Calculated properties

We ran DFT (r2SCAN) on the IrMn3(111) surface (space group #221) (4.1 Å thin film) and found that its average DOS within approximately ±0.2 eV of the Fermi level is 0.528 states/eV per atom, its spin polarisation near the Fermi level is -27.16 % and its maximum site-projected spin moment is 4.189 μB.
We ran N12 on Hf on the Ca site (HfCa) in SnAg2Ca (space group #59) (substitution level 1/8) (remark: doubtful: it includes the strain energy of another functional's geometry) and found that its substitution energy is 1.05 eV.
When RbKSc2As2O (space group I4mm) is calculated with HSE12s, the calculated lowest direct band-gap energy E_dir is 0.929 eV and the hole eff. mass (directional harmonic avg.) is 0.873 m₀.
We ran DFT (r2SCAN) on SnCaSeS (space group #119) and found that its E_f is -1.39 eV per atom.
We ran hybrid DFT (HSE06) on the CoFeMn2(100) surface (space group #139) (3.4 Å thin film) (remark: doubtful: it includes the strain energy of another functional's geometry) and found that its surface energy is 0.01 J m⁻².
When YBiSe (space group P4/nmm) is calculated with MACE-MPA-0 (machine-learned potential), the lowest zone-center optical phonon frequency (negative if imaginary) is 44.66 cm^-1.
We ran DFT (r2SCAN) on F on the O site (FO) (site 2 of 7) in barium cadmium pyrophosphate (space group #2) (substitution level 1/28) and found that its total magnetic moment per cell is 1 μB and its maximum site-projected spin moment is 0.127 μB.
When TaZr2Se5Te (space group #8) is calculated with r²SCAN+D3(BJ), the mean interlayer distance is 6.372 Å.
When the (100) surface of SrAuCuGe2 (space group I-4m2) (8.7 Å film) is calculated with DFT (r2SCAN), the work function φ is 3.99 eV.
We ran DFT-LDA on pyrite-type GeN2 and found that its calculated maximum gap around the Fermi energy is 2.467 eV and its calculated energy gap between occupied and unoccupied states is 2.467 eV.
When KTl2Br3 (space group Immm) is calculated with mBEEF, the calculated E_g is 3.58 eV.
We ran hybrid DFT (HSE06) on the TaYN2O(010) surface (space group #26) (10.9 Å thin film) and found that its EA is 2.56 eV.
When Ag on the Mg site (AgMg) in BiMgBaF (space group #129) (substitution level 1/8) is calculated with DFT (r2SCAN), the maximum site-projected spin moment is 0.112 μB.
When NiMg2Br6 (space group #12) is calculated with r²SCAN+rVV10, the E_f is -1.57 eV per atom.
When neutral antisite Ag on the Ni sublattice (AgNi) in Al3AgNi (space group #156) (45-atom host supercell) is calculated with DFT (r2SCAN), the average DOS within approximately ±0.4 eV of the Fermi level is 0.213 states/eV per atom.
When AlAu2Ba6 (space group #69) is calculated with HISS, the average DOS within approximately ±0.2 eV of the Fermi level is 0.835 states/eV per atom.